DFT results

Within r2SCAN+rVV10, octafluorocyclobutane adsorbed on bare hexagonal La2O3(0001) (adsorbed without dissociation, 0.83/nm²) is found to have a shortest bond from adsorbate F to surface La of 2.99 angstrom and a largest Δd(C-F) on adsorption of 0.011 angstrom.